Computed values

rev-vdW-DF2 run on LiC2O2 [#12] finished: volume = 11.1 Å3/atom
DFT (r2SCAN) run on hexagonal perovskite RbMgH3 [#194] finished: volume = 14.3 Å3/atom